| Compound | Space group | Theory | Unsigned longitudinal piezoelectric modulus d in the c direction [pC/N] |
|---|---|---|---|
| 2H-SiC | #186 | r2SCAN, for one domain at 0 K | 0.6 |